When brannerite-type ZnV2O6 is calculated with r2SCAN (on a learned potential's structures, which DFT didn't relax again where its forces were small, with any size correction from that potential's own relaxations), the hydrogen interstitial migration energy along the most favorable pathway is 0.458 eV.
We ran r²SCAN on ScZr3C3O (space group Amm2) and found that its volume per atom is 12.7 A^3/atom.
We ran derived from a search for surface states (r2SCAN) on SrThN2 (space group R-3m) and found that its surface band gap as a percentage of the bulk gap at the semi-local level is 100 %.
We ran r²SCAN on the (11-2) surface of Ga16RhSn7O32 (space group Cm) and found that its surface formation energy is 0.99 J m-2.
When C14 Laves phase DyRe2 (0001) is calculated with r²SCAN (remark: on (0001), nearest to Re), the dissociative chemisorption energy of CH4 with fragments on neighbouring sites at the r²SCAN level is -0.96 eV.
When NiSi16N31 (space group R3) is calculated with PBE0, the volume per atom is 7.4 A^3/atom.
When 4H-Ag (0001) (space group P6_3/mmc) (slab: large) is calculated with RPBE (remark: relaxed again to a volume 8% larger than its try's), the RPBE ΔE_ads(*O) is 2.118 eV.
When Sc5As2Te (space group Pnma) is calculated with r2SCAN+rVV10, the ΔE_f is -1.12 eV atom⁻¹.
We ran r²SCAN on the v_Tm^{0} defect in Tm3Ru2Ga9 (space group Immm) (Tm-rich) and found that its energy of formation is 3.69 eV.
We ran HSE06 on (C5H9N4)(CH3O3S)·H2O (space group P-1) and found that its computed bandgap is 4.57 eV.
We ran r²SCAN on ZrPdAl2 (112) (space group Cmcm) and found that its surface formation energy is 1.76 J m-2.
We ran r2SCAN+rVV10 on TiSn2O6 (space group P42/mnm) and found that its ΔE_f is -2.40 eV atom⁻¹.
We ran PBEsol on Ti3Pd5 (110) (space group P4/mmm) and found that its surface formation energy is 1.74 J m-2.
When Ga3AlN4 (space group Cm) is calculated with r²SCAN, the volume per atom is 11.2 A^3/atom.
We ran G0W0@r2SCAN on Ge2As2Te5 (space group P-3m1) and found that its computed G₀W₀ gap is 0.42 eV.
When Gd2Os3B5 (space group C2) is calculated with r²SCAN, the K_0 is 177 GPa.